revPBE predicts that bcc barium has a bulk elastic modulus of 20 GPa. Experimentally, it has a bulk modulus of 10.3 GPa (bcc, 298 K, annealed).
SevenNet-0 (machine-learned potential) predicts that monoclinic ordered Hf0.5Zr0.5Si0.5Ge0.5O4 (space group P2) has a bulk elastic modulus of 180 GPa.